First-principles data

[r2SCAN+rVV10] (001)-oriented ferroelectric PbZr₀.₅Ti₀.₅O₃ film (P4mm) sandwiched between short-circuited nickel-terminated NiAl(001) electrodes, 16 cation planes thick, ending in (Zr,Ti)O2 below and PbO above, ordered alloy, CsCl-type NiAl strained to fit the film, abrupt single-domain model, polarized away from the top interface, planes counted from the interface that the polarization points away from (remark: not checked against measurements): LDOS at E_F (cation plane 13) = 0.00076 per eV per cation, LDOS at E_F (cation plane 14) = 0.025 per eV per cation, LDOS at E_F (cation plane 15) = 0.017 per eV per cation, LDOS at E_F (cation plane 16) = 0.32 per eV per cation
[r2SCAN+rVV10] a shorted capacitor of tetragonal (P4mm) PbZr0.5Ti0.5O3 (001) between Ir(001) electrodes, 16 cation planes thick, ending in (Zr,Ti)O2 below and PbO above, ordered alloy, fcc Ir strained to fit the film, abrupt single-domain model, polarized toward the top interface, planes counted from the interface that the polarization points away from (remark: not checked against measurements): LDOS at E_F (cation plane 13) = 0.00083 per eV per cation, LDOS at E_F (cation plane 14) = 0.0026 per eV per cation, LDOS at E_F (cation plane 15) = 0.019 per eV per cation, LDOS at E_F (cation plane 16) = 0.12 per eV per cation
[r2SCAN+rVV10] tetragonal (P4mm) PbZr₀.₅Ti₀.₅O₃(001) sandwiched between short-circuited Cu(001) electrodes, 16 cation planes thick, ending in (Zr,Ti)O2 below and PbO above, ordered alloy, fcc Cu strained to fit the film, single domain, polarized away from the top interface, planes counted from the interface that the polarization points away from (remark: not checked against measurements; an interface reacted): LDOS at E_F (cation plane 13) = 0.00020 per eV per cation, LDOS at E_F (cation plane 14) = 0.0065 per eV per cation, LDOS at E_F (cation plane 15) = 0.011 per eV per cation, LDOS at E_F (cation plane 16) = 0.20 per eV per cation